First-principles data

rhombohedral Pb3NiO4 (R-3c) was studied in DFT-PBEsol, where its ΔEf equals -0.8 eV per atom. Within GFN1-xTB (tight binding), trigonal GeC (P3m1) (remark: doubtful: it relaxed to a cell whose proportions differ from the given one's by over 8%) is found to have a density of states N(E) averaged over approximately EF ± 0.2 eV of 0.214 states/eV per atom. Within DFT-PBEsol, trigonal In3Al3As5Sb (P3m1) is found to have an atomic volume of 26 Å³ per atom. RbPrSe2 (R-3m) (at 1 GPa) was studied in DFT-PBEsol, where its net magnetization equals 0.5 μB per atom. double perovskite Sr2CoNbO6 (Fm-3m) was studied in MGGAC (remark: doubtful), where its directionally averaged hole effective mass (harmonic mean) equals 3.270 m_0. rhombohedral La2NiCdO6 (R-3) (on the lattice of La2NiZnO6) was studied in DFT-r2SCAN, where its mean NN distance equals 1.960 Å and its ⟨dNN⟩ (Cd site, 6-fold coordination) equals 2.128 Å. B2 MnPd (Pm-3m) (+1.2% biaxial strain in the (001) plane) was studied in WC (remark: not the ground state), where its net magnetization equals 2.2 μB per atom. CuScOTe (P4/nmm) was studied in MACE-MPA-0 (machine-learned potential) (remark: without LO-TO splitting), where its highest Γ-point phonon frequency equals 489 cm⁻¹. Within r2SCAN+rVV10, Ni2BrCl3 (P1) (P1 order with 36% unlike pairs) is found to have an energy per atom referenced to the P1-ordered phase with 50% unlike pairs of -0.130 meV atom⁻¹. Within DFT (LDA), rhombohedral Li3O2 (R-3m) is found to have a density of states N(E) averaged over approximately EF ± 0.2 eV of 0.781 states/eV per atom. tetragonal HfMn2Zn3 (P4/mmm) (on the lattice of HfTi2Zn3) was studied in DFT (LDA), where its density of states N(E) averaged over approximately EF ± 0.2 eV equals 0.600 states/eV per atom, its spin polarisation near the Fermi level equals 0.80 % and its highest spin moment of any atom equals 3.021 μB. orthorhombic Ti2Ru7 (Fmmm) (+1.5% uniaxial strain along [001], other dimensions held) was studied in optB88-vdW, where its calculated band gap Eg equals 0.0 eV.